First-principles data

Formula  Space group  Method  Result
La3SbSe3  No. 9  r²SCAN+rVV10  crystallographic density D_x 6.54 g/cm3; ΔE vs. competing phases 3 meV per atom; cohesion energy 5.48 eV atom⁻¹
BeSiO3  Cmme  DFT-r2SCAN  crystallographic density D_x 2.46 g/cm3; cohesion energy 6.34 eV atom⁻¹